Calculated properties

crystal & case & functional & remark & core-level C 1s binding-energy shift (relative to C bonded to 2 H and 2 C in gaseous SiMe3(NC4H8)) [eV] \\
\hline
dried non-crystalline SiO2 with strained, surface-exposed Si and free OH at an areal density of 1.4 nm⁻² & C atom (bonded to 2 H and 2 C; one of 2 alike) of intact adsorbed trimethyl(pyrrolidino)silane, adsorbed at a surface density of 0.69 × 10¹⁴ per cm² & PBEsol ΔSCF on r²SCAN+rVV10 geometries & not checked against measurements; one small patch, and a learned potential made the glass; the surface is metastable, as it has a lower form & 0.26 \\